First-principles data

crystal & space group & system & method & remark & result \\
\hline
Ca-Pb compound Ca$_{3}$Pb & Pm$\bar{3}$m & at the r2SCAN equilibrium geometry & LAK & its Fermi surface is small, so slight doping could change this greatly; it has a gap, or nearly one, in some functional, so may be no metal; the lattice has imaginary phonons at 295 K in one or more functionals & mean Fermi velocity 2.77 ×10⁵ m/s \\
zinc-blende GeSi & F$\bar{4}$3m & niobium-on-germanium substitution, ordered configuration, -1 charge state, 2 unpaired spins, carrier scattering excluded, defect density 1e20 cm⁻³ & PBEsol (partly with r2SCAN force constants) + T-matrix and Boltzmann transport & the same calculation in r2SCAN missed its lab check on dopants that give free carriers; leaves out scattering by the defect's spin or reorientation; from a small supercell, whose images affect the defect strongly; the real, disordered material conducts heat much less well & reduction of the lattice thermal conductivity at 300 K 61 %; added thermal resistivity at 300 K 15 m K/kW \\
N_O in amorphous In-Ga-Zn-O (In:Ga:Zn = 1:4:1) & - & O site, first coordination shell in the undefected structure: 3 Ga at 1.83, 1.92, 2.15 Å & HSE06 (relaxed in HSE06) & a learned potential made the glass; not checked against measurements, and a related check on crystals missed; the RPA puts such levels lower in energy; one site in one model; includes a lasting rearrangement of the glass & transition level below conduction band (+1/-1) 1.13 eV \\
Pd2In3 & P-3m1 & - & r2SCAN + Boltzmann transport with electron-phonon scattering & this method missed its lab check on Hall coefficients for a constant mean free path & ordinary weak-field Hall coefficient at 295 K (negative if electron-like) (field along a) 1.89 ×10⁻¹⁰ m³/C; ordinary weak-field Hall coefficient at 295 K (negative if electron-like) (field along c) 3.58 ×10⁻¹⁰ m³/C; ordinary weak-field Hall coefficient at 295 K (negative if electron-like) (averaged over directions) 2.45 ×10⁻¹⁰ m³/C; phonon-limited Hall mobility at 295 K (from the means over directions) 28 cm²/(V s) \\